DFT results

compound; space group; functional; separation of the n-type and p-type Fermi-level pinning energies [eV]
Rb2CuTaTe4; Fddd; derived from HSE06, and from the study of doping limits (r2SCAN+rVV10, against HSE06's band edges); 1.97
NaLiMgSiTe4; I-4; derived from HSE06, and from the study of doping limits (r2SCAN, against HSE06's band edges); 0.60
MgSn2O3; Pnma; derived from HSE06, and from the study of doping limits (r2SCAN, against HSE06's band edges); 1.32
LiAlGeSe4; I-4; derived from HSE06, and from the study of doping limits (r2SCAN+rVV10, against HSE06's band edges); 1.24
Li2Mg3Ge2Se8; Pc; derived from HSE06, and from the study of doping limits (r2SCAN, against HSE06's band edges); 0.49
MgZn3O4; Cm; derived from HSE06, and from the study of doping limits (r2SCAN, against HSE06's band edges); 4.35
Li2MgSiTe4; I-42m; derived from HSE06, and from the study of doping limits (r2SCAN+rVV10, against HSE06's band edges); 0.64
Zn2Ga2S5; P1; derived from HSE06, and from the study of doping limits (r2SCAN, against HSE06's band edges); 0.48
CsGe4BSe10; I-4; derived from HSE06, and from the study of doping limits (r2SCAN+rVV10, against HSE06's band edges); 0.25
AgCuMg4In2S8; Pm; derived from HSE06, and from the study of doping limits (r2SCAN, against HSE06's band edges); 0.97
pyrite-type MgSe2; -; derived from HSE06, and from the study of doping limits (r2SCAN+rVV10, against HSE06's band edges); 1.98
Li4CdGe2TeSe6; Cc; derived from HSE06, and from the study of doping limits (r2SCAN+rVV10, against HSE06's band edges); 0.66
AgGa5S8; P-42m; derived from HSE06, and from the study of doping limits (r2SCAN+rVV10, against HSE06's band edges); 1.22
Li8Ge2TeSe7; Pm; derived from HSE06, and from the study of doping limits (r2SCAN+rVV10, against HSE06's band edges); 1.23
LuAgCu3In3Si4S16; P-4; derived from HSE06, and from the study of doping limits (r2SCAN, against HSE06's band edges); 0.31
LaSbS3; Pna21; derived from HSE06, and from the study of doping limits (r2SCAN, against HSE06's band edges); 0.95
NaMg2GaTe4; C2/m; derived from HSE06, and from the study of doping limits (r2SCAN+rVV10, against HSE06's band edges); 0.18
AgGa5Se8; P-4; derived from HSE06, and from the study of doping limits (r2SCAN+rVV10, against HSE06's band edges); 0.56
LiMg3InTe5; P1; derived from HSE06, and from the study of doping limits (r2SCAN+rVV10, against HSE06's band edges); 0.87
Li2TlZn4GaS8; P-42m; derived from HSE06, and from the study of doping limits (r2SCAN+rVV10, against HSE06's band edges); 0.81
TiS3; P21/m; derived from HSE06, and from the study of doping limits (r2SCAN+rVV10, against HSE06's band edges); 2.76
Li6ZnGeSi2Te2Se8; P21; derived from HSE06, and from the study of doping limits (r2SCAN+rVV10, against HSE06's band edges); 0.37
Zn5I2O12; Pn-3; derived from HSE06, and from the study of doping limits (r2SCAN, against HSE06's band edges); 1.10
Mg2BeGa4Al2Te12; C2; derived from HSE06, and from the study of doping limits (r2SCAN, against HSE06's band edges); 0.67
Al2SbAs; I-42d; derived from HSE06, and from the study of doping limits (r2SCAN+rVV10, against HSE06's band edges); 2.52
Cu2Al2Si5Se10; C2; derived from HSE06, and from the study of doping limits (r2SCAN+rVV10, against HSE06's band edges); 0.89
defect chalcopyrite CdAl2Te4; -; derived from HSE06, and from the study of doping limits (r2SCAN+rVV10, against HSE06's band edges); 1.57
Li11Mg2N5; P63/mmc; derived from HSE06, and from the study of doping limits (r2SCAN, against HSE06's band edges); -0.01
Li2ZnSi2Te2Se4; P1; derived from HSE06, and from the study of doping limits (r2SCAN, against HSE06's band edges); 0.31
LiMg4InS6; C2/m; derived from HSE06, and from the study of doping limits (r2SCAN, against HSE06's band edges); 0.98
Ag2ZnSiO4; Pc; derived from HSE06, and from the study of doping limits (r2SCAN, against HSE06's band edges); 1.24
LiAlSi2As4; I-4; derived from HSE06, and from the study of doping limits (r2SCAN, against HSE06's band edges); 0.77